Calculated properties

r2SCAN ΔSCF on r2SCAN+rVV10 geometries gives a B atom (bonded to 3 H, and to O of the surface) of intact adsorbed BH3 on Si(100)-(2×1) with one OH and one H coadsorbed on each dimer in a non-alternating arrangement along the row (coverage 0.85 per nm²) (remark: not checked against measurements) a B 1s BE shift from B with 3 bonded H neighbors in BH3 vapor of -4.37 eV, an initial-state contribution to the boron 1s chemical shift from boron with 3 bonded hydrogen neighbours in BH3 vapour of -1.43 eV and a final-state relaxation contribution to the B 1s chemical shift from boron bonded to 3 hydrogen atoms in the free BH3 molecule of -2.94 eV.